{"formula": "tetragonal BaSe2", "sg": "I4/mcm, No. 140", "xc": "HSE06 hybrid DFT", "computed smallest direct gap [eV]": 2.400}